First-principles data

With ωB97M-V/SMD//B3LYP-D4 with 12 explicit outer waters, we obtain for the aqueous half-reaction [GeF(OH)3(H2O)] + 2 H⁺ + 2 e⁻ ⇌ [GeF(OH)(H2O)] + 2 H2O (remark: the method's mean absolute error on like measurements is 0.19 V) a standard-state reduction potential referenced to SHE of -0.23 V.

With ωB97M-V/C-PCM//B3LYP-D4 with no outer waters and a literature proton hydration energy, we obtain for the aqueous half-reaction [WF5(H2O)] + e⁻ ⇌ [WF5(H2O)]⁻ (remark: the same calculation in ωB97M-V/SMD missed its lab check) a standard-state reduction potential referenced to SHE of 0.15 V.

Calculations on the aqueous half-reaction [Ti(NH3)(H2O)6]⁴⁺ + e⁻ ⇌ [Ti(NH3)(H2O)5]³⁺ + H2O with r2SCAN-D4/SMD//B3LYP-D4 with 12 explicit outer waters (remark: the method's mean absolute error on like measurements is 0.30 V) yield a standard-state reduction potential referenced to SHE of 0.50 V.

Calculations on the aqueous half-reaction [PtCl(OH)4(H2O)]⁻ + 2 H⁺ + 2 e⁻ ⇌ [PtCl(OH)2(H2O)]⁻ + 2 H2O with ωB97M-V/C-PCM//B3LYP-D4 with no outer waters (remark: the same calculation in ωB97M-V/SMD missed its lab check) yield a standard-state reduction potential referenced to SHE of 1.08 V.

With LC-ωPBE-D3(BJ)/SMD//B3LYP-D4 with no outer waters, we obtain for the aqueous reduction [WO2F(OH)(H2O)2] + H⁺ + e⁻ → [WOF(OH)2(H2O)2] (remark: the same calculation in ωB97M-V/SMD missed its lab check; the method's mean absolute error on like measurements is 0.44 V) a standard-state reduction potential referenced to SHE of -0.37 V.

Calculations on the aqueous half-reaction [TeOF2(OH)3]⁻ + 2 H⁺ + 2 e⁻ ⇌ [TeF2(OH)3]⁻ + H2O with PBE0-D3(BJ)/SMD//B3LYP-D4 with 12 explicit outer waters (remark: the method's mean absolute error on like measurements is 0.19 V) yield a standard-state reduction potential referenced to SHE of 1.14 V.

With ωB97M-V/SMD//B3LYP-D4 with no outer waters and a literature proton hydration energy, we obtain for the aqueous half-reaction [TiOCl(H2O)4]⁺ + e⁻ ⇌ [TiCl(OH)2(H2O)3] (remark: this method missed its lab check; the method's mean absolute error on like measurements is 0.49 V) a standard-state reduction potential referenced to SHE of 0.02 V.

With ωB97M-V/SMD//B3LYP-D4 with no outer waters and a literature proton hydration energy, we obtain for the [VOF2(H2O)3]/[VF2(OH)2(H2O)2]⁻ half-cell couple (aq) (remark: this method missed its lab check; the method's mean absolute error on like measurements is 0.49 V) a standard-state reduction potential referenced to SHE of -0.01 V.

With PBE0-D3(BJ)/SMD//B3LYP-D4 with 12 explicit outer waters, we obtain for the aqueous half-reaction [TiF(OH)(H2O)4]²⁺ + e⁻ ⇌ [TiF(OH)(H2O)4]⁺ (remark: the method's mean absolute error on like measurements is 0.19 V; a structure keeps a stray imaginary mode) a standard-state reduction potential referenced to SHE of 0.11 V.

With ωB97M-V/SMD//B3LYP-D4 with 12 explicit outer waters, we obtain for the aqueous reduction half-cell reaction [Sn(C6H6O7)(OH)2(H2O)2] + 2 e⁻ ⇌ [Sn(C6H4O7)(H2O)]²⁻ + 3 H2O (ligand, in any protonation state: citrate) (remark: the method's mean absolute error on like measurements is 0.19 V) a standard-state reduction potential referenced to SHE of -0.01 V.

With r2SCAN-D4/SMD//B3LYP-D4 with no outer waters, we obtain for the aqueous half-reaction [GeCl2(OH)3]⁻ + 2 H⁺ + 2 e⁻ ⇌ [GeCl2(OH)]⁻ + 2 H2O (remark: the same calculation in ωB97M-V/SMD missed its lab check; the method's mean absolute error on like measurements is 0.26 V) a standard-state reduction potential referenced to SHE of -0.13 V.

With ωB97M-V/SMD//B3LYP-D4 with no outer waters, we obtain for the aqueous half-reaction [SbOF3(OH)2]²⁻ + 2 H⁺ + 2 e⁻ → [SbF3(OH)2]²⁻ + H2O (remark: this method missed its lab check; the method's mean absolute error on like measurements is 0.49 V) a standard-state reduction potential referenced to SHE of 0.51 V.

Calculations on [Ru(C10H12N2O8)(H2O)]⁻ + e⁻ ⇌ [Ru(C10H12N2O8)(H2O)]²⁻ (aq) (ligand, in any protonation state: ethylenediaminetetraacetate) with ωB97M-V/SMD//B3LYP-D4 with no outer waters and a literature proton hydration energy (remark: this method missed its lab check; the method's mean absolute error on like measurements is 0.49 V) yield a standard-state reduction potential referenced to SHE of -0.10 V.

With r2SCAN-D4/SMD//B3LYP-D4 with no outer waters and a literature proton hydration energy, we obtain for the reduction half-reaction of [Cu(C2H3O3)(H2O)4]⁺ in aqueous solution, [Cu(C2H3O3)(H2O)4]⁺ + e⁻ → [Cu(C2H3O3)(H2O)] + 3 H2O (ligand, in any protonation state: glycolate) (remark: the same calculation in ωB97M-V/SMD missed its lab check; the method's mean absolute error on like measurements is 0.26 V) a standard-state reduction potential referenced to SHE of 0.14 V.

Calculations on the aqueous half-reaction [WOF3(OH)(H2O)]⁻ + H⁺ + e⁻ → [WF3(OH)2(H2O)]⁻ with r2SCAN-D4/SMD//B3LYP-D4 with 12 explicit outer waters (remark: the method's mean absolute error on like measurements is 0.30 V; a species may have a lower form) yield a standard-state reduction potential referenced to SHE of -1.09 V.

With ωB97M-V/C-PCM//B3LYP-D4 with no outer waters, we obtain for the aqueous reduction [TiF2(OH)2(H2O)2] + H⁺ + e⁻ → [TiF2(OH)(H2O)3] (remark: the same calculation in ωB97M-V/SMD missed its lab check) a standard-state reduction potential referenced to SHE of -0.27 V.

Calculations on the aqueous half-reaction [TiOCl3(OH)]²⁻ + H2O + H⁺ + e⁻ ⇌ [TiCl3(OH)2(H2O)]²⁻ with r2SCAN-D4/SMD//B3LYP-D4 with no outer waters (remark: the same calculation in ωB97M-V/SMD missed its lab check; the method's mean absolute error on like measurements is 0.26 V) yield a standard-state reduction potential referenced to SHE of -0.78 V.

Calculations on the [VCl5(H2O)]/[VCl5(H2O)]⁻ couple in aqueous solution with r2SCAN-D4/SMD//B3LYP-D4 with no outer waters and a literature proton hydration energy (remark: the same calculation in ωB97M-V/SMD missed its lab check; the method's mean absolute error on like measurements is 0.26 V) yield a standard-state reduction potential referenced to SHE of 1.73 V.

With r2SCAN-D4/SMD//B3LYP-D4 with no outer waters, we obtain for the aqueous half-reaction [SbF4(OH)2]⁻ + 2 H⁺ + 2 e⁻ ⇌ [SbF4(H2O)]⁻ + H2O (remark: the same calculation in ωB97M-V/SMD missed its lab check; the method's mean absolute error on like measurements is 0.26 V) a standard-state reduction potential referenced to SHE of 0.35 V.

With LC-ωPBE-D3(BJ)/SMD//B3LYP-D4 with no outer waters, we obtain for the half-cell reaction [TiCl(OH)4]⁻(aq) + H2O + H⁺(aq) + e⁻ ⇌ [TiCl(OH)3(H2O)2]⁻(aq) in water (remark: the same calculation in ωB97M-V/SMD missed its lab check; the method's mean absolute error on like measurements is 0.44 V) a standard-state reduction potential referenced to SHE of -0.52 V.

With LC-ωPBE-D3(BJ)/SMD//B3LYP-D4 with no outer waters, we obtain for the aqueous reduction [WOF3(H2O)2] + H⁺ + e⁻ → [WF3(OH)(H2O)2] (remark: the same calculation in ωB97M-V/SMD missed its lab check; the method's mean absolute error on like measurements is 0.44 V) a standard-state reduction potential referenced to SHE of -0.69 V.

Calculations on the reduction half-reaction of [Cu(C5HF6O2)(H2O)4]⁺ in aqueous solution, [Cu(C5HF6O2)(H2O)4]⁺ + e⁻ → [Cu(C5HF6O2)(H2O)2] + 2 H2O (ligand, in any protonation state: hexafluoroacetylacetonate) with PBE0-D3(BJ)/SMD//B3LYP-D4 with no outer waters and a literature proton hydration energy (remark: the same calculation in ωB97M-V/SMD missed its lab check; the method's mean absolute error on like measurements is 0.38 V) yield a standard-state reduction potential referenced to SHE of 0.29 V.